Simulation summary

| Compound | Symmetry | Method | Result |
|---|---|---|---|
| UMgKBr6 | P-31c, #163 | r2SCAN+U | electron DOS effective mass 6.8 m0; effective DOS N_c (T = 300 K) 4.5e+20 cm^-3; separation between the lowest conduction band and the next one of the same spin 0.00 eV; energy distance to the bottom of the conduction band of opposite spin 0.29 eV; valence band DOS mass 35 m0; valence-band effective DOS at 300 K 5.2e+21 cm^-3 |
| BiGdRa2O6 | R-3, #148 | r2SCAN | electron DOS effective mass 0.66 m0; effective DOS N_c (T = 300 K) 1.4e+19 cm^-3; separation between the lowest conduction band and the next one of the same spin 0.04 eV; hole effective mass 0.98 m0; valence band DOS mass 3.0 m0; valence-band effective DOS at 300 K 1.3e+20 cm^-3 |
| C12H12CuN2O6 | Cc | r2SCAN+rVV10 | electron DOS effective mass 15 m0; effective DOS N_c (T = 300 K) 1.4e+21 cm^-3; separation between the lowest conduction band and the next one of the same spin 0.68 eV; valence band DOS mass 13 m0; valence-band effective DOS at 300 K 1.2e+21 cm^-3; VB1–VB2 splitting in the spin channel of the VBM 0.31 eV |
| ZnMg2SeS2 | Cmc21, #36 | r2SCAN | electron DOS effective mass 0.24 m0; effective DOS N_c (T = 300 K) 2.9e+18 cm^-3; energy offset of the second conduction band from the first 1.00 eV; hole effective mass 1.7 m0; valence band DOS mass 2.4 m0; valence-band effective DOS at 300 K 9.5e+19 cm^-3 |
| ZnCr2O9P2 | Pnma, #62 | r2SCAN+U | electron DOS effective mass 7.5 m0; effective DOS N_c (T = 300 K) 5.2e+20 cm^-3; separation between the lowest conduction band and the next one of the same spin 0.00 eV; energy distance to the bottom of the conduction band of opposite spin 0.50 eV; hole effective mass 8.7 m0; valence band DOS mass 8.0 m0 |
| Cs2Bi2NpS6 | C2/m | r2SCAN+rVV10 | electron DOS effective mass 13 m0; effective DOS N_c (T = 300 K) 1.2e+21 cm^-3; separation between the lowest conduction band and the next one of the same spin 0.00 eV; hole effective mass 17 m0; valence band DOS mass 9.9 m0; valence-band effective DOS at 300 K 7.8e+20 cm^-3 |
| PuInCdBr6 | P-31c, #163 | r2SCAN+rVV10 | electron DOS effective mass 12 m0; effective DOS N_c (T = 300 K) 1e+21 cm^-3; separation between the lowest conduction band and the next one of the same spin 0.00 eV; energy distance to the bottom of the conduction band of opposite spin 1.35 eV; valence band DOS mass 16 m0; valence-band effective DOS at 300 K 1.6e+21 cm^-3 |
| ZrTlLiBr6 | P-31c, #163 | r2SCAN+rVV10 | electron DOS effective mass 2.8 m0; effective DOS N_c (T = 300 K) 1.2e+20 cm^-3; energy offset of the second conduction band from the first 0.10 eV; hole effective mass 0.79 m0; valence band DOS mass 0.75 m0; valence-band effective DOS at 300 K 1.6e+19 cm^-3 |